Relaxed structures from a DFT study of the Si adatom on Pd-terminated Fe2P-type Pd2Si(11-20)

They can include metastable forms and reference structures, such as a clean host or a free molecule. Learned potentials proposed many of the starting structures, and made any amorphous part.

A slab (Pd136Si73), relaxed in r2SCAN with the first 88 atoms held:
209
Lattice="14.0048 -11.2088 0 14.0048 11.2088 0 0 0 24" pbc="T T F"
Pd 14.005 -9.725 6.5
Pd 3.501 -1.483 6.5
Pd 7.002 -1.483 6.5
Pd 10.504 -1.483 6.5
Pd 14.005 -1.483 6.5
Pd 17.506 -1.483 6.5
Pd 21.007 -1.483 6.5
Pd 24.508 -1.483 6.5
Pd 3.501 1.483 6.5
Pd 7.002 1.483 6.5
Pd 10.504 1.483 6.5
Pd 14.005 1.483 6.5
Pd 17.506 1.483 6.5
Pd 21.007 1.483 6.5
Pd 24.508 1.483 6.5
Pd 14.005 9.725 6.5
Si 10.504 -7.473 7.356
Si 14.005 -7.473 7.356
Si 17.506 -7.472 7.356
Si 7.002 -3.736 7.356
Si 10.504 -3.736 7.356
Si 14.005 -3.736 7.356
Si 17.506 -3.736 7.356
Si 21.007 -3.736 7.356
Si 1.751 0 7.356
Si 5.252 0 7.356
Si 8.753 0 7.356
Si 12.254 0 7.356
Si 15.755 0 7.356
Si 19.257 0 7.356
Si 22.758 0 7.356
Si 26.259 0 7.356
Si 7.002 3.736 7.356
Si 10.504 3.736 7.356
Si 14.005 3.736 7.356
Si 17.506 3.736 7.356
Si 21.007 3.736 7.356
Si 10.504 7.472 7.356
Si 14.005 7.473 7.356
Si 17.506 7.472 7.356
Pd 8.753 -5.604 8.045
Pd 12.254 -5.604 8.045
Pd 15.755 -5.604 8.045
Pd 19.257 -5.604 8.045
Pd 8.753 5.604 8.045
Pd 12.254 5.604 8.045
Pd 15.755 5.604 8.045
Pd 19.257 5.604 8.045
Pd 12.254 -9.003 8.63
Pd 15.755 -9.003 8.63
Pd 5.252 -2.206 8.63
Pd 8.753 -2.206 8.63
Pd 12.254 -2.206 8.63
Pd 15.755 -2.206 8.63
Pd 19.257 -2.206 8.63
Pd 22.758 -2.206 8.63
Pd 5.252 2.206 8.63
Pd 8.753 2.206 8.63
Pd 12.254 2.206 8.63
Pd 15.755 2.206 8.63
Pd 19.257 2.206 8.63
Pd 22.758 2.206 8.63
Pd 12.254 9.003 8.63
Pd 15.755 9.003 8.63
Pd 0 0 9.069
Pd 3.501 0 9.069
Pd 7.002 0 9.069
Pd 10.504 0 9.069
Pd 14.005 0 9.069
Pd 17.506 0 9.069
Pd 21.007 0 9.069
Pd 24.508 0 9.069
Pd 10.504 -7.088 9.736
Pd 14.005 -7.088 9.736
Pd 17.506 -7.088 9.736
Pd 7.002 -4.121 9.736
Pd 10.504 -4.121 9.736
Pd 14.005 -4.121 9.736
Pd 17.506 -4.121 9.736
Pd 21.007 -4.121 9.736
Pd 7.002 4.121 9.736
Pd 10.504 4.121 9.736
Pd 14.005 4.121 9.736
Pd 17.506 4.121 9.736
Pd 21.007 4.121 9.736
Pd 10.504 7.088 9.736
Pd 14.005 7.088 9.736
Pd 17.506 7.088 9.736
Si 13.976 -9.348 10.609
Si 8.753 -5.6 10.588
Si 12.267 -5.596 10.614
Si 15.738 -5.618 10.568
Si 19.274 -5.619 10.568
Si 3.501 -1.87 10.604
Si 6.996 -1.868 10.607
Si 10.485 -1.875 10.614
Si 13.995 -1.856 10.639
Si 21.016 -1.855 10.639
Si 24.528 -1.876 10.614
Si 17.506 -1.83 10.612
Si 3.501 1.851 10.613
Si 7.032 1.86 10.609
Si 10.507 1.867 10.594
Si 13.985 1.867 10.592
Si 17.506 1.877 10.591
Si 21.028 1.868 10.592
Si 24.505 1.867 10.594
Si 8.741 5.613 10.614
Si 12.254 5.609 10.588
Si 15.754 5.603 10.599
Si 19.258 5.603 10.599
Si 14.011 9.341 10.607
Pd 12.275 -0.151 11.278
Pd 22.737 -0.152 11.278
Pd 1.747 0.005 11.263
Pd 5.256 0.007 11.263
Pd 8.758 -0.015 11.257
Pd 15.745 -0.015 11.27
Pd 19.268 -0.012 11.27
Pd 26.254 -0.013 11.257
Pd 15.774 -3.313 11.743
Pd 19.239 -3.313 11.743
Pd 15.756 -7.887 11.797
Pd 12.259 -7.826 11.844
Pd 5.257 -3.372 11.832
Pd 8.745 -3.366 11.823
Pd 12.281 -3.333 11.819
Pd 22.731 -3.333 11.82
Pd 5.251 3.321 11.797
Pd 8.749 3.383 11.844
Pd 12.245 3.378 11.824
Pd 15.73 3.36 11.82
Pd 19.282 3.36 11.82
Pd 22.767 3.378 11.824
Pd 12.262 7.843 11.823
Pd 15.75 7.837 11.832
Pd 17.506 -5.654 12.228
Pd 7.01 -5.604 12.287
Pd 10.504 -5.588 12.279
Pd 10.503 5.621 12.28
Pd 13.997 5.605 12.287
Pd 17.506 5.594 12.295
Pd 14.054 -5.594 12.35
Pd 20.959 -5.594 12.35
Pd 10.544 1.407 12.935
Pd 13.949 1.422 12.943
Pd 21.064 1.422 12.943
Pd 24.467 1.407 12.935
Pd 13.991 -9.792 12.977
Pd 3.502 -1.447 12.964
Pd 7.018 -1.432 12.975
Pd 10.468 -1.45 12.997
Pd 24.545 -1.45 12.997
Pd 17.507 -1.334 13.047
Pd 3.501 1.391 13.002
Pd 7.018 1.417 12.976
Pd 17.506 1.483 12.951
Pd 13.988 9.776 12.975
Pd 14.099 -1.458 13.094
Pd 20.912 -1.458 13.094
Si 17.506 -3.689 13.489
Si 17.506 -7.473 13.847
Si 10.463 -7.415 13.911
Si 13.95 -7.412 13.93
Si 7.013 -3.814 13.934
Si 12.255 -0.071 13.905
Si 22.757 -0.072 13.904
Si 1.737 -0.028 13.893
Si 5.265 -0.027 13.893
Si 8.767 0.015 13.91
Si 26.245 0.016 13.91
Si 15.739 0.107 13.891
Si 19.273 0.109 13.891
Si 7.058 3.797 13.93
Si 10.544 3.794 13.911
Si 13.96 3.801 13.924
Si 21.053 3.802 13.924
Si 13.994 7.394 13.933
Si 17.506 7.38 13.944
Si 10.451 -3.82 13.952
Si 14.008 -3.837 13.991
Si 21.004 -3.837 13.991
Si 17.505 3.829 13.965
Si 10.557 7.389 13.952
Pd 8.761 -5.619 14.496
Pd 12.211 -5.622 14.486
Pd 8.795 5.587 14.486
Pd 12.247 5.589 14.496
Pd 15.736 5.591 14.486
Pd 19.276 5.591 14.486
Pd 15.966 -5.591 14.594
Pd 19.046 -5.591 14.594
Pd 12.203 -8.748 14.769
Pd 15.725 -8.693 14.763
Pd 5.256 -2.496 14.774
Pd 8.73 -2.477 14.824
Pd 12.226 -2.527 14.778
Pd 22.786 -2.528 14.777
Pd 12.246 2.439 14.804
Pd 22.766 2.44 14.805
Pd 5.282 2.516 14.762
Pd 8.804 2.46 14.769
Pd 15.724 2.493 14.756
Pd 19.288 2.494 14.755
Pd 12.278 8.731 14.825
Pd 15.752 8.712 14.774
Pd 15.875 -2.689 14.894
Pd 19.137 -2.69 14.895
Si 17.506 -4.215 15.886

A slab (Pd136Si73), relaxed in r2SCAN with the first 88 atoms held:
209
Lattice="14.0048 -11.2088 0 14.0048 11.2088 0 0 0 24" pbc="T T F"
Pd 14.005 -9.725 6.5
Pd 3.501 -1.483 6.5
Pd 7.002 -1.483 6.5
Pd 10.504 -1.483 6.5
Pd 14.005 -1.483 6.5
Pd 17.506 -1.483 6.5
Pd 21.007 -1.483 6.5
Pd 24.508 -1.483 6.5
Pd 3.501 1.483 6.5
Pd 7.002 1.483 6.5
Pd 10.504 1.483 6.5
Pd 14.005 1.483 6.5
Pd 17.506 1.483 6.5
Pd 21.007 1.483 6.5
Pd 24.508 1.483 6.5
Pd 14.005 9.725 6.5
Si 10.504 -7.473 7.356
Si 14.005 -7.473 7.356
Si 17.506 -7.472 7.356
Si 7.002 -3.736 7.356
Si 10.504 -3.736 7.356
Si 14.005 -3.736 7.356
Si 17.506 -3.736 7.356
Si 21.007 -3.736 7.356
Si 1.751 0 7.356
Si 5.252 0 7.356
Si 8.753 0 7.356
Si 12.254 0 7.356
Si 15.755 0 7.356
Si 19.257 0 7.356
Si 22.758 0 7.356
Si 26.259 0 7.356
Si 7.002 3.736 7.356
Si 10.504 3.736 7.356
Si 14.005 3.736 7.356
Si 17.506 3.736 7.356
Si 21.007 3.736 7.356
Si 10.504 7.472 7.356
Si 14.005 7.473 7.356
Si 17.506 7.472 7.356
Pd 8.753 -5.604 8.045
Pd 12.254 -5.604 8.045
Pd 15.755 -5.604 8.045
Pd 19.257 -5.604 8.045
Pd 8.753 5.604 8.045
Pd 12.254 5.604 8.045
Pd 15.755 5.604 8.045
Pd 19.257 5.604 8.045
Pd 12.254 -9.003 8.63
Pd 15.755 -9.003 8.63
Pd 5.252 -2.206 8.63
Pd 8.753 -2.206 8.63
Pd 12.254 -2.206 8.63
Pd 15.755 -2.206 8.63
Pd 19.257 -2.206 8.63
Pd 22.758 -2.206 8.63
Pd 5.252 2.206 8.63
Pd 8.753 2.206 8.63
Pd 12.254 2.206 8.63
Pd 15.755 2.206 8.63
Pd 19.257 2.206 8.63
Pd 22.758 2.206 8.63
Pd 12.254 9.003 8.63
Pd 15.755 9.003 8.63
Pd 0 0 9.069
Pd 3.501 0 9.069
Pd 7.002 0 9.069
Pd 10.504 0 9.069
Pd 14.005 0 9.069
Pd 17.506 0 9.069
Pd 21.007 0 9.069
Pd 24.508 0 9.069
Pd 10.504 -7.088 9.736
Pd 14.005 -7.088 9.736
Pd 17.506 -7.088 9.736
Pd 7.002 -4.121 9.736
Pd 10.504 -4.121 9.736
Pd 14.005 -4.121 9.736
Pd 17.506 -4.121 9.736
Pd 21.007 -4.121 9.736
Pd 7.002 4.121 9.736
Pd 10.504 4.121 9.736
Pd 14.005 4.121 9.736
Pd 17.506 4.121 9.736
Pd 21.007 4.121 9.736
Pd 10.504 7.088 9.736
Pd 14.005 7.088 9.736
Pd 17.506 7.088 9.736
Si 8.751 -5.642 10.581
Si 12.254 -5.595 10.596
Si 15.755 -5.614 10.596
Si 19.259 -5.567 10.581
Si 3.44 -1.875 10.61
Si 7.019 -1.876 10.575
Si 21.062 -1.868 10.604
Si 24.458 -1.866 10.598
Si 10.401 -1.846 10.574
Si 3.604 1.846 10.574
Si 6.986 1.876 10.575
Si 10.564 1.875 10.61
Si 13.938 1.872 10.601
Si 17.555 1.866 10.597
Si 20.954 1.867 10.604
Si 8.752 5.58 10.598
Si 12.251 5.632 10.597
Si 15.759 5.577 10.599
Si 19.258 5.628 10.597
Si 14.074 9.336 10.601
Si 13.913 -9.373 10.666
Si 17.397 -1.864 10.685
Si 14.095 -1.836 10.666
Si 24.619 1.863 10.685
Pd 5.25 -0.2 11.234
Pd 8.755 0.199 11.234
Pd 19.203 -0.247 11.29
Pd 12.264 -0.127 11.291
Pd 15.738 0.04 11.296
Pd 26.275 -0.046 11.296
Pd 1.741 0.125 11.291
Pd 22.812 0.243 11.29
Pd 15.727 -7.989 11.672
Pd 12.282 -3.221 11.674
Pd 12.227 -7.818 11.838
Pd 8.734 -3.403 11.807
Pd 15.783 -3.389 11.837
Pd 22.751 -3.413 11.84
Pd 5.233 -3.31 11.785
Pd 19.202 -3.244 11.775
Pd 22.812 3.242 11.773
Pd 8.771 3.311 11.785
Pd 15.755 3.272 11.757
Pd 5.271 3.403 11.806
Pd 12.235 3.42 11.839
Pd 19.264 3.411 11.838
Pd 15.775 7.788 11.841
Pd 12.255 7.938 11.755
Pd 17.531 -5.65 12.272
Pd 7.016 -5.602 12.279
Pd 10.478 -5.559 12.273
Pd 20.993 -5.607 12.28
Pd 10.495 5.619 12.293
Pd 14.004 5.604 12.286
Pd 17.517 5.59 12.294
Pd 14.005 -5.603 12.372
Pd 7.122 -1.429 12.92
Pd 10.327 -1.411 12.915
Pd 3.677 1.41 12.914
Pd 6.884 1.43 12.92
Pd 3.436 -1.452 12.994
Pd 21.143 -1.411 12.962
Pd 24.386 -1.419 12.956
Pd 17.628 1.417 12.954
Pd 20.872 1.408 12.961
Pd 10.569 1.451 12.994
Pd 13.881 1.464 12.975
Pd 14.129 9.744 12.976
Pd 13.913 -9.795 13.155
Pd 17.247 -1.454 13.207
Pd 14.094 -1.415 13.157
Pd 24.767 1.454 13.205
Si 14.643 -7.522 13.751
Si 13.361 -3.688 13.754
Si 26.288 -0.275 13.845
Si 15.726 0.274 13.845
Si 10.52 -7.366 13.916
Si 17.488 -3.842 13.917
Si 21.129 -3.806 13.918
Si 5.285 -0.176 13.898
Si 19.241 -0.164 13.883
Si 1.807 0.039 13.92
Si 12.197 -0.038 13.921
Si 8.72 0.176 13.898
Si 22.774 0.163 13.883
Si 10.496 3.822 13.939
Si 20.884 3.804 13.917
Si 17.515 7.386 13.94
Si 17.965 -7.576 13.987
Si 7.224 -3.756 13.962
Si 10.04 -3.631 13.989
Si 6.781 3.756 13.96
Si 13.946 3.848 13.96
Si 17.632 3.843 13.966
Si 10.38 7.365 13.967
Si 14.064 7.359 13.96
Pd 8.717 -5.697 14.483
Pd 19.29 -5.513 14.483
Pd 8.698 5.532 14.484
Pd 12.241 5.63 14.488
Pd 15.769 5.577 14.487
Pd 19.314 5.679 14.484
Pd 16.323 -5.985 14.729
Pd 11.681 -5.224 14.732
Pd 5.342 -2.532 14.7
Pd 19.31 -2.53 14.687
Pd 8.664 2.533 14.7
Pd 22.704 2.528 14.686
Pd 15.783 2.572 14.674
Pd 12.228 8.636 14.675
Pd 12.638 -7.814 14.84
Pd 15.369 -3.395 14.839
Pd 16.084 -8.932 14.879
Pd 22.761 -2.436 14.891
Pd 11.923 -2.275 14.882
Pd 19.253 2.431 14.889
Pd 12.226 2.535 14.853
Pd 15.785 8.672 14.853
Pd 8.653 -2.057 15.042
Pd 5.351 2.06 15.04
Si 14.003 -5.605 15.261

A slab (Pd136Si73), relaxed in r2SCAN with the first 88 atoms held:
209
Lattice="14.0048 -11.2088 0 14.0048 11.2088 0 0 0 24" pbc="T T F"
Pd 14.005 -9.725 6.5
Pd 3.501 -1.483 6.5
Pd 7.002 -1.483 6.5
Pd 10.504 -1.483 6.5
Pd 14.005 -1.483 6.5
Pd 17.506 -1.483 6.5
Pd 21.007 -1.483 6.5
Pd 24.508 -1.483 6.5
Pd 3.501 1.483 6.5
Pd 7.002 1.483 6.5
Pd 10.504 1.483 6.5
Pd 14.005 1.483 6.5
Pd 17.506 1.483 6.5
Pd 21.007 1.483 6.5
Pd 24.508 1.483 6.5
Pd 14.005 9.725 6.5
Si 10.504 -7.473 7.356
Si 14.005 -7.473 7.356
Si 17.506 -7.472 7.356
Si 7.002 -3.736 7.356
Si 10.504 -3.736 7.356
Si 14.005 -3.736 7.356
Si 17.506 -3.736 7.356
Si 21.007 -3.736 7.356
Si 1.751 0 7.356
Si 5.252 0 7.356
Si 8.753 0 7.356
Si 12.254 0 7.356
Si 15.755 0 7.356
Si 19.257 0 7.356
Si 22.758 0 7.356
Si 26.259 0 7.356
Si 7.002 3.736 7.356
Si 10.504 3.736 7.356
Si 14.005 3.736 7.356
Si 17.506 3.736 7.356
Si 21.007 3.736 7.356
Si 10.504 7.472 7.356
Si 14.005 7.473 7.356
Si 17.506 7.472 7.356
Pd 8.753 -5.604 8.045
Pd 12.254 -5.604 8.045
Pd 15.755 -5.604 8.045
Pd 19.257 -5.604 8.045
Pd 8.753 5.604 8.045
Pd 12.254 5.604 8.045
Pd 15.755 5.604 8.045
Pd 19.257 5.604 8.045
Pd 12.254 -9.003 8.63
Pd 15.755 -9.003 8.63
Pd 5.252 -2.206 8.63
Pd 8.753 -2.206 8.63
Pd 12.254 -2.206 8.63
Pd 15.755 -2.206 8.63
Pd 19.257 -2.206 8.63
Pd 22.758 -2.206 8.63
Pd 5.252 2.206 8.63
Pd 8.753 2.206 8.63
Pd 12.254 2.206 8.63
Pd 15.755 2.206 8.63
Pd 19.257 2.206 8.63
Pd 22.758 2.206 8.63
Pd 12.254 9.003 8.63
Pd 15.755 9.003 8.63
Pd 0 0 9.069
Pd 3.501 0 9.069
Pd 7.002 0 9.069
Pd 10.504 0 9.069
Pd 14.005 0 9.069
Pd 17.506 0 9.069
Pd 21.007 0 9.069
Pd 24.508 0 9.069
Pd 10.504 -7.088 9.736
Pd 14.005 -7.088 9.736
Pd 17.506 -7.088 9.736
Pd 7.002 -4.121 9.736
Pd 10.504 -4.121 9.736
Pd 14.005 -4.121 9.736
Pd 17.506 -4.121 9.736
Pd 21.007 -4.121 9.736
Pd 7.002 4.121 9.736
Pd 10.504 4.121 9.736
Pd 14.005 4.121 9.736
Pd 17.506 4.121 9.736
Pd 21.007 4.121 9.736
Pd 10.504 7.088 9.736
Pd 14.005 7.088 9.736
Pd 17.506 7.088 9.736
Si 14.006 -9.379 10.613
Si 8.765 -5.613 10.613
Si 12.237 -5.591 10.568
Si 15.773 -5.59 10.568
Si 19.244 -5.613 10.614
Si 3.521 -1.867 10.592
Si 6.999 -1.867 10.594
Si 10.476 -1.86 10.609
Si 14.004 -1.851 10.612
Si 17.535 -1.86 10.609
Si 21.011 -1.867 10.595
Si 24.489 -1.867 10.592
Si 3.51 1.856 10.64
Si 7.022 1.876 10.614
Si 10.508 1.868 10.608
Si 14.006 1.87 10.605
Si 17.5 1.867 10.608
Si 20.988 1.876 10.614
Si 24.499 1.856 10.639
Si 8.753 5.6 10.588
Si 12.253 5.605 10.599
Si 15.757 5.606 10.599
Si 19.257 5.6 10.588
Si 14.004 9.332 10.59
Pd 1.762 0.016 11.27
Pd 8.748 0.013 11.257
Pd 12.25 0.003 11.263
Pd 15.759 -0.004 11.263
Pd 19.262 0.014 11.257
Pd 26.248 0.019 11.27
Pd 5.23 0.154 11.278
Pd 22.779 0.152 11.278
Pd 12.273 -7.896 11.742
Pd 15.737 -7.895 11.743
Pd 5.261 -3.378 11.823
Pd 8.757 -3.381 11.843
Pd 19.253 -3.382 11.844
Pd 22.749 -3.376 11.823
Pd 12.255 -3.323 11.797
Pd 15.755 -3.32 11.796
Pd 5.224 3.335 11.821
Pd 22.785 3.334 11.82
Pd 8.761 3.367 11.823
Pd 12.249 3.37 11.831
Pd 15.761 3.372 11.832
Pd 19.249 3.366 11.823
Pd 12.228 7.847 11.822
Pd 15.781 7.848 11.821
Pd 14.005 -5.554 12.228
Pd 10.551 -5.615 12.349
Pd 7.002 5.588 12.28
Pd 10.496 5.604 12.286
Pd 14.005 5.614 12.295
Pd 17.514 5.604 12.286
Pd 21.008 5.588 12.28
Pd 17.457 -5.613 12.351
Pd 3.558 -1.422 12.942
Pd 6.959 -1.407 12.936
Pd 21.049 -1.406 12.936
Pd 24.454 -1.422 12.942
Pd 14.004 9.727 12.949
Pd 10.492 -1.416 12.975
Pd 14.003 -1.39 12.999
Pd 17.521 -1.417 12.976
Pd 10.485 1.433 12.976
Pd 14.007 1.448 12.967
Pd 17.522 1.432 12.975
Pd 7.04 1.45 12.997
Pd 20.971 1.45 12.997
Pd 14.006 -9.874 13.05
Pd 3.406 1.458 13.095
Pd 24.602 1.458 13.095
Si 14.005 -7.518 13.49
Si 14.004 -3.734 13.847
Si 6.961 -3.793 13.911
Si 10.452 -3.797 13.929
Si 17.559 -3.797 13.931
Si 21.049 -3.792 13.911
Si 1.767 -0.11 13.89
Si 26.243 -0.107 13.891
Si 8.739 -0.018 13.909
Si 12.241 0.031 13.893
Si 15.769 0.026 13.893
Si 19.271 -0.016 13.91
Si 5.251 0.073 13.905
Si 22.759 0.072 13.905
Si 10.49 3.815 13.934
Si 14.006 3.829 13.945
Si 17.518 3.815 13.933
Si 10.46 7.408 13.923
Si 17.551 7.408 13.923
Si 10.505 -7.371 13.991
Si 17.505 -7.37 13.991
Si 7.057 3.821 13.952
Si 20.953 3.821 13.953
Si 14.005 7.379 13.965
Pd 8.711 -5.586 14.486
Pd 19.3 -5.586 14.486
Pd 8.746 5.621 14.497
Pd 12.234 5.618 14.487
Pd 15.777 5.619 14.486
Pd 19.263 5.62 14.496
Pd 12.463 -5.614 14.593
Pd 15.544 -5.612 14.594
Pd 8.704 -2.462 14.766
Pd 12.225 -2.513 14.764
Pd 15.784 -2.513 14.762
Pd 19.307 -2.461 14.768
Pd 5.259 -2.439 14.805
Pd 22.752 -2.439 14.804
Pd 5.281 2.529 14.778
Pd 8.775 2.477 14.827
Pd 12.249 2.499 14.773
Pd 15.761 2.498 14.775
Pd 19.234 2.477 14.825
Pd 22.729 2.529 14.779
Pd 12.224 8.717 14.756
Pd 15.786 8.716 14.755
Pd 12.373 -8.516 14.895
Pd 15.637 -8.513 14.896
Si 14.004 -6.988 15.886

A slab (Pd136Si73), relaxed in r2SCAN with the first 88 atoms held:
209
Lattice="14.0048 -11.2088 0 14.0048 11.2088 0 0 0 24" pbc="T T F"
Pd 14.005 -9.725 6.5
Pd 3.501 -1.483 6.5
Pd 7.002 -1.483 6.5
Pd 10.504 -1.483 6.5
Pd 14.005 -1.483 6.5
Pd 17.506 -1.483 6.5
Pd 21.007 -1.483 6.5
Pd 24.508 -1.483 6.5
Pd 3.501 1.483 6.5
Pd 7.002 1.483 6.5
Pd 10.504 1.483 6.5
Pd 14.005 1.483 6.5
Pd 17.506 1.483 6.5
Pd 21.007 1.483 6.5
Pd 24.508 1.483 6.5
Pd 14.005 9.725 6.5
Si 10.504 -7.473 7.356
Si 14.005 -7.473 7.356
Si 17.506 -7.472 7.356
Si 7.002 -3.736 7.356
Si 10.504 -3.736 7.356
Si 14.005 -3.736 7.356
Si 17.506 -3.736 7.356
Si 21.007 -3.736 7.356
Si 1.751 0 7.356
Si 5.252 0 7.356
Si 8.753 0 7.356
Si 12.254 0 7.356
Si 15.755 0 7.356
Si 19.257 0 7.356
Si 22.758 0 7.356
Si 26.259 0 7.356
Si 7.002 3.736 7.356
Si 10.504 3.736 7.356
Si 14.005 3.736 7.356
Si 17.506 3.736 7.356
Si 21.007 3.736 7.356
Si 10.504 7.472 7.356
Si 14.005 7.473 7.356
Si 17.506 7.472 7.356
Pd 8.753 -5.604 8.045
Pd 12.254 -5.604 8.045
Pd 15.755 -5.604 8.045
Pd 19.257 -5.604 8.045
Pd 8.753 5.604 8.045
Pd 12.254 5.604 8.045
Pd 15.755 5.604 8.045
Pd 19.257 5.604 8.045
Pd 12.254 -9.003 8.63
Pd 15.755 -9.003 8.63
Pd 5.252 -2.206 8.63
Pd 8.753 -2.206 8.63
Pd 12.254 -2.206 8.63
Pd 15.755 -2.206 8.63
Pd 19.257 -2.206 8.63
Pd 22.758 -2.206 8.63
Pd 5.252 2.206 8.63
Pd 8.753 2.206 8.63
Pd 12.254 2.206 8.63
Pd 15.755 2.206 8.63
Pd 19.257 2.206 8.63
Pd 22.758 2.206 8.63
Pd 12.254 9.003 8.63
Pd 15.755 9.003 8.63
Pd 0 0 9.069
Pd 3.501 0 9.069
Pd 7.002 0 9.069
Pd 10.504 0 9.069
Pd 14.005 0 9.069
Pd 17.506 0 9.069
Pd 21.007 0 9.069
Pd 24.508 0 9.069
Pd 10.504 -7.088 9.736
Pd 14.005 -7.088 9.736
Pd 17.506 -7.088 9.736
Pd 7.002 -4.121 9.736
Pd 10.504 -4.121 9.736
Pd 14.005 -4.121 9.736
Pd 17.506 -4.121 9.736
Pd 21.007 -4.121 9.736
Pd 7.002 4.121 9.736
Pd 10.504 4.121 9.736
Pd 14.005 4.121 9.736
Pd 17.506 4.121 9.736
Pd 21.007 4.121 9.736
Pd 10.504 7.088 9.736
Pd 14.005 7.088 9.736
Pd 17.506 7.088 9.736
Si 17.508 -1.892 10.517
Si 17.504 1.892 10.517
Si 14.038 -9.336 10.601
Si 8.755 -5.586 10.59
Si 12.253 -5.623 10.591
Si 15.757 -5.592 10.608
Si 19.268 -5.64 10.601
Si 3.531 -1.863 10.605
Si 6.97 -1.873 10.6
Si 10.56 -1.859 10.649
Si 13.909 -1.878 10.641
Si 20.929 -1.861 10.614
Si 24.59 -1.866 10.614
Si 3.472 1.863 10.605
Si 7.038 1.862 10.604
Si 10.423 1.866 10.614
Si 14.081 1.862 10.613
Si 21.103 1.877 10.642
Si 24.452 1.859 10.649
Si 8.747 5.64 10.611
Si 12.26 5.569 10.611
Si 15.745 5.639 10.601
Si 19.255 5.592 10.609
Si 13.97 9.346 10.604
Pd 15.692 -0.229 11.23
Pd 19.321 0.23 11.231
Pd 1.748 -0.054 11.258
Pd 8.789 -0.128 11.278
Pd 22.722 -0.132 11.29
Pd 5.254 0.053 11.258
Pd 12.29 0.133 11.289
Pd 26.223 0.13 11.278
Pd 22.755 -3.205 11.7
Pd 12.256 3.208 11.702
Pd 12.194 -7.899 11.822
Pd 15.782 -7.819 11.844
Pd 5.225 -3.391 11.844
Pd 12.247 -3.372 11.821
Pd 19.259 -3.433 11.804
Pd 8.813 -3.311 11.823
Pd 15.691 -3.333 11.832
Pd 5.271 3.312 11.79
Pd 19.323 3.332 11.831
Pd 15.753 3.433 11.803
Pd 22.764 3.37 11.821
Pd 15.736 7.896 11.79
Pd 8.723 3.426 11.858
Pd 12.285 7.782 11.858
Pd 7.009 -5.58 12.287
Pd 10.503 -5.605 12.288
Pd 13.999 -5.629 12.289
Pd 17.512 -5.597 12.305
Pd 21.017 -5.548 12.328
Pd 13.996 5.548 12.327
Pd 10.503 5.605 12.292
Pd 17.501 5.595 12.308
Pd 17.653 -1.435 12.794
Pd 17.36 1.436 12.795
Pd 14.058 -9.757 12.959
Pd 6.95 -1.451 12.958
Pd 20.776 -1.457 13.017
Pd 24.596 -1.472 13
Pd 3.534 -1.421 12.968
Pd 3.469 1.421 12.969
Pd 7.075 1.403 12.96
Pd 10.418 1.472 12.999
Pd 14.233 1.457 13.015
Pd 13.932 9.806 12.96
Pd 10.654 -1.382 13.062
Pd 13.897 -1.445 13.093
Pd 21.115 1.443 13.097
Pd 24.358 1.382 13.064
Si 22.712 -0.254 13.828
Si 15.781 -0.218 13.813
Si 19.228 0.219 13.821
Si 12.3 0.251 13.83
Si 10.554 -7.39 13.908
Si 17.468 -7.448 13.928
Si 10.455 -3.819 13.908
Si 14.138 -3.831 13.933
Si 17.841 -3.77 13.909
Si 8.758 -0.082 13.912
Si 1.74 -0.034 13.9
Si 5.262 0.033 13.901
Si 26.255 0.084 13.912
Si 7.042 3.792 13.909
Si 17.164 3.767 13.911
Si 20.874 3.832 13.931
Si 13.965 7.418 13.908
Si 17.544 7.448 13.929
Si 14.064 -7.407 13.982
Si 6.946 -3.799 13.98
Si 20.601 -3.722 14.039
Si 14.411 3.721 14.04
Si 10.456 3.848 13.982
Si 10.555 7.361 13.982
Pd 19.259 -5.762 14.502
Pd 12.29 -5.735 14.488
Pd 15.754 -5.663 14.488
Pd 8.717 -5.472 14.488
Pd 8.761 5.561 14.497
Pd 12.249 5.644 14.497
Pd 19.264 5.67 14.488
Pd 15.75 5.762 14.502
Pd 22.642 -2.641 14.608
Pd 12.371 2.638 14.611
Pd 15.99 -2.521 14.722
Pd 5.272 2.459 14.741
Pd 19.023 2.527 14.718
Pd 15.735 8.749 14.74
Pd 12.274 -8.755 14.755
Pd 15.761 -8.789 14.845
Pd 12.275 -2.775 14.837
Pd 8.735 -2.453 14.754
Pd 5.247 -2.419 14.844
Pd 22.737 2.778 14.837
Pd 8.73 2.483 14.852
Pd 12.279 8.727 14.853
Pd 18.95 -1.949 15.095
Pd 16.061 1.939 15.096
Si 17.498 -0.012 15.625
